DFT results

PET-OMat-S+D3(BJ) (machine-learned potential) predicts that the indium telluride In2Te5 (I4/m, #87) has a Hill shear modulus of 16.03 GPa, an E_VRH of 39.43 GPa, a c11 of 48.16 GPa, a c12 of 8.77 GPa, a c13 of 11.76 GPa and a c33 of 60.08 GPa.

HSE predicts that the tin silicide Sn5Si7 (P3m1, #156) (biaxially strained by +0.8% in the (10-10) plane) has a computed VBM–CBM gap of 0.27 eV.